Compound  Symmetry  System  Theory  Remark  Result
yttrium molybdenum oxide Y6MoO12  R-3, No. 148  Se replacing O (next to 4 Y), 1 out of 36  DFT (LDA)  doubtful: it includes the strain energy of another functional's geometry  substitution energy 6.5 eV
Ta-V-Pd compound Ta6V2Pd  Immm, No. 71  -  hybrid DFT (HSE06)  -  calculated band gap 0.0 eV
Sn4As3S  Cmmm  neutral As vacancy (site 2 of 2), 32-atom cell  DFT-PBEsol  -  density of states within about 0.4 eV of the Fermi level 0.401 states/eV per atom
Sc-Ru-Co-Ga compound ScRu2CoGa4  R-3m, No. 166  (11-20)-oriented surface, t_film = 4.2 Å  DFT (r2SCAN)  -  mean distance to the nearest neighbour 2.559 Å; distance between the film's outermost nuclei 2.789 Å; shortest distance between two atoms 2.496 Å
sodium uranium oxide NaUO3  Pnma, No. 62  N replacing O (4-fold site), 1 out of 24  DFT-PBEsol  -  lattice constant a 5.886 Å; lattice constant b 8.233 Å; lattice constant c 5.764 Å; mean distance from the doped site to its 4 nearest neighbours 2.320 Å; change in volume per atom -0.223 %
TaMoN2  P-6m2  -  PET-OMAD-S (machine-learned potential)  -  volume 10 Å³ per atom
U-Ru-Sn compound U2Ru2Sn  P4/mbm, No. 127  (100)-oriented surface, t_film = 3.7 Å  DFT (r2SCAN)  -  surface energy 1.8 J/m²
vanadium niobium oxide VNbO4  Pmma, No. 51  W replacing Nb, 1 out of 4  OFR2  -  net spin moment of the cell 7 μB; largest spin moment on one atom 1.634 μB
Sr-Ag-In-Ga compound SrAg2InGa  Imm2, No. 44  (010)-oriented surface, t_film = 4.5 Å  rMS-RPBEl  -  work function 3.4 eV
platinum silver telluride Pt3Ag3Te8  R-3m, No. 166  Se replacing Te (next to 1 Ag and 3 Pt), 1 out of 16  r2SCAN-L  -  density of states within about 0.4 eV of the Fermi level 0.532 states/eV per atom
Mg-Ag compound Mg4Ag3  R-3, No. 148  neutral antisite Mg on the Ag sublattice, 28-atom supercell, Ag-rich conditions  PET-MAD-S 1.6 (machine-learned potential)  -  formation energy 0.8 eV
Ag-Cu compound Ag2Cu  P-3m1, No. 164  Ni replacing Ag (site 2 of 3), 1 out of 24  DFT (r2SCAN)  -  substitution energy 0.8 eV